DFT results

With PET-MAD-S 1.6 (machine-learned potential), we obtain for tetragonal CaTiO$_3$ (ε_[100] = +2.25%, uniaxial) a strain energy of 4.286 meV atom⁻¹ and a longitudinal stress in uniaxial tension (+) or compression (−) of 5.407 GPa.

With r2SCAN meta-GGA, we obtain for ordered Ga$_{0.5}$Al$_{0.5}$Sb [Cm] (ε_[010] = +1.5%, uniaxial) a strain energy of 1.707 meV atom⁻¹ and a longitudinal stress in uniaxial tension (+) or compression (−) of 1.262 GPa.

Calculations on cadmium magnesium sulfide (Cd$_2$MgS$_3$) [P3m1] ((0001) plane strained biaxially by +1.2%) with PET-OMat-S (machine-learned potential) yield a strain energy of 2.108 meV atom⁻¹ and an avg. in-plane stress (+ = tension) of 1.112 GPa.

With Stillinger-Weber (force field), we obtain for zinc-blende GaN [F$\bar{4}$3m] (ε$_{biax}$ = +3% in the (110) plane, all other strains zero) a strain energy of 30.41 meV atom⁻¹ and an avg. in-plane stress (+ = tension) of 13.47 GPa.

With MACE-MPA-0 (machine-learned potential), we obtain for Zn$_3$Ga intermetallic [Immm] (ε$_{biax}$ = +2% in the (001) plane, all other strains zero) a strain energy of 5.042 meV atom⁻¹ and an avg. in-plane stress (+ = tension) of 2.310 GPa.

With EAM (force field), we obtain for FePt$_2$Cu intermetallic [Pmmm] (uniaxial ε_[010] = +2%, ε$_⊥$ = 0) a strain energy of 4.095 meV atom⁻¹ and a longitudinal stress in uniaxial tension (+) or compression (−) of 5.112 GPa.

Calculations on Fe5Co3 [Im-3m] (+0.8% biaxial strain in the (001) plane) with SevenNet-l3i5 (machine-learned potential) yield a strain energy of 0.198 meV atom⁻¹ and an avg. in-plane stress (+ = tension) of 0.409 GPa.

With PW91, we obtain for Ti$_{12}$In$_2$TlSn intermetallic [P$\bar{6}$m2] (ε_[0001] = +2.25%, uniaxial) (remark: doubtful: it includes the strain energy of another functional's geometry) a strain energy of -0.770 meV atom⁻¹.

With PET-MAD-S 1.6 (machine-learned potential), we obtain for Ag$_5$PS$_4$Cl$_2$ [Amm2] (shear strain of +3.38% between the [001] and [100] directions) a strain energy of 0.859 meV atom⁻¹ and a σ$_{shear}$ of 0.347 GPa.

With DFT (PBEsol), we obtain for ordered Sn$_{0.5}$Si$_{0.5}$O$_2$ [C2] (ε_[001] = +3%, uniaxial) a strain energy of 0.966 meV atom⁻¹ and a longitudinal stress in uniaxial tension (+) or compression (−) of 0.801 GPa.

Calculations on tungsten nitride (WN) [P6$_3$/mmc] (ε_[1$\bar{1}$00] = +0.75%, uniaxial) with SevenNet-0 (machine-learned potential) yield a strain energy of 0.581 meV atom⁻¹ and a longitudinal stress in uniaxial tension (+) or compression (−) of 2.364 GPa.

Calculations on a free-standing 2D crystal of ordered AlSe$_{0.5}$S$_{0.5}$ (+1% in-plane biaxial strain) with r2SCAN meta-GGA yield a strain energy of 1.582 meV atom⁻¹ and an avg. in-plane σ$_{2D}$ (tension > 0) of 1.057 N/m.

Calculations on C11b NbSi$_2$ [I4/mmm] ((001) plane strained biaxially by -0.5%) with PET-OMat-S (machine-learned potential) yield a strain energy of 0.771 meV atom⁻¹ and an avg. in-plane stress (+ = tension) of -1.664 GPa.

Calculations on RuNiGe2 [P21] (+3% biaxial strain in the (010) plane, other dimensions held) with DFT (PBE) yield a strain energy of 23.17 meV atom⁻¹ and an avg. in-plane stress (+ = tension) of 8.313 GPa.

Calculations on MgCdZn2S4 [P3m1] (+0.5% biaxial strain in the (0001) plane) with MACE-MPA-0 (machine-learned potential) yield a strain energy of 0.373 meV atom⁻¹ and an avg. in-plane stress (+ = tension) of 0.530 GPa.

Calculations on NbWCN [P3m1] (ε$_{biax}$ = +2.4% in the (0001) plane, all other strains zero) with PET-OMAD-S (machine-learned potential) yield a strain energy of 24.94 meV atom⁻¹ and an avg. in-plane stress (+ = tension) of 14.84 GPa.

With PBE+D3(BJ), we obtain for Bi$_2$Sb$_4$Se$_2$Te$_7$ [Cm] (ε$_{biax}$ = +3% in the (100) plane, all other strains zero) a strain energy of 14.05 meV atom⁻¹ and an avg. in-plane stress (+ = tension) of 2.100 GPa.

Calculations on Fe [I4/mmm] (ε$_{biax}$ = -3.6% in the (110) plane, all other strains zero) with PET-OMat-S (machine-learned potential) (remark: doubtful) yield a strain energy of 42.03 meV atom⁻¹ and an avg. in-plane stress (+ = tension) of -20.94 GPa.

With EAM (force field), we obtain for CuFe$_2$Co$_2$Ni$_7$ intermetallic [P$\bar{4}$m2] (shear strain of +2.25% between the [110] and [001] directions) a strain energy of 1.995 meV atom⁻¹ and a σ$_{shear}$ of 2.546 GPa.

With r2SCAN meta-GGA, we obtain for 2H-Ag ((11$\bar{2}$0) plane strained biaxially by +0.75%) (remark: doubtful: the k-mesh, or the interpolation on it, may be too coarse) a strain energy of 1.034 meV atom⁻¹ and an avg. in-plane stress (+ = tension) of 1.217 GPa.

Calculations on α-Ta2C [P-3m1] (+2.4% biaxial strain in the (0001) plane, other dimensions held) with PET-MAD-S 1.6 (machine-learned potential) yield a strain energy of 28.83 meV atom⁻¹ and an avg. in-plane stress (+ = tension) of 13.42 GPa.

With MEAM (force field), we obtain for Mn$_3$Fe$_8$Co intermetallic [R32] (ε_[1$\bar{1}$00] = -1.5%, uniaxial) a strain energy of 0.734 meV atom⁻¹ and a longitudinal stress in uniaxial tension (+) or compression (−) of -1.474 GPa.

With EAM (force field), we obtain for L12 AuCu3 [Pm-3m] (+0.8% biaxial strain in the (001) plane) a strain energy of 0.770 meV atom⁻¹ and an avg. in-plane stress (+ = tension) of 1.155 GPa.

Calculations on Nb3Br8 [R-3m] (+2% biaxial strain in the (0001) plane) with DFT-LDA yield a strain energy of 7.267 meV atom⁻¹ and an avg. in-plane stress (+ = tension) of 2.418 GPa.